| compound | functional | remark | log10 of the forward rate constant in s⁻¹ at 200 °C | log10 of the forward rate constant in s⁻¹ at 300 °C | log10 of the forward rate constant in s⁻¹ at 400 °C | base-10 logarithm of the per-site reverse rate constant in s⁻¹ at 300 °C and unit coverages |
|---|---|---|---|---|---|---|
| surface reaction CHC_ads → C2_ads + H_ads on single-crystal Ru(10-15) | harmonic transition-state theory on rev-vdW-DF2 | this method missed its lab check on barriers | 6.6 | 7.8 | 8.7 | 6.5 |